DFT results

We ran r²SCAN+rVV10 on Ba4RhP in C2/m and found that its cell volume per atom is 45.8 A^3/atom.